Simulation summary

formula; space group; system; theory; average N–Mo bond length over 3 bonds to the defect N [Å]
2H-MoS2; P63/mmc; N on S's site, 2H polytype, at the measured lattice, charge 0, C3v symmetry; RPBE; 2.017